compound	method	remark	result
trigonal Mg(OH)$_2$(0001)/tetragonal RuO$_2$(101) stack	r2SCAN+rVV10	this method missed its lab check	static ε$_{zz}$ of the film (z along the normal) 4.20
TiN on Ga2AsSb(110)	r2SCAN with HSE06 band edges	this method failed a lab check: a barrier's change between two contacts on one III–V crystal; this method failed a lab check: a barrier's change between two nitrides or other such compounds on Si or Ge	n-type Schottky barrier 0.01 eV; p-type Schottky barrier 0.41 eV
cubic Cu(111)/tetragonal HfSiO$_4$(100) stack	r2SCAN+rVV10	this method failed a lab check: work of separation	work of interfacial separation 0.89 J/m2
amorphous SiO$_2$/largely crystalline HfO$_2$ with a mixed oxide layer of 75% Ca and 25% Zr	r2SCAN	a learned potential made the glass	threshold voltage shift -0.646 V; increase in stack thickness 2.155 Å; energy per cation relative to the crystalline oxide -0.442 eV
AlAs0.875Sb0.125/In0.25Al0.0625Ga0.6875As on GaAs(001)	HSE06 with spin–orbit coupling	-	conduction-band offset (second layer minus the first layer) -0.230 eV; valence-band offset (first layer minus the second layer) -0.339 eV; theoretical band gap E$_g$ of the first layer 1.624 eV; theoretical band gap E$_g$ of the second layer 1.055 eV
MgAu–AlN(10$\bar{1}$0) interface	r2SCAN with HSE06 band edges	this method failed its lab check	n-type Schottky barrier 2.36 eV; p-type Schottky barrier 3.25 eV
amorphous Ta0.9Si0.1O2.45 on InGaAs2	r2SCAN	a learned potential made the glass; this method failed its lab check	dielectric film density 6.318 g/cc; gate dielectric optical permittivity ε$_{opt}$ 3.670
Im-3m Ta(110) on Pmn21 AgCu2PS4(110)	r2SCAN+rVV10	this method failed a lab check: work of separation	work of interfacial separation 3.21 J/m2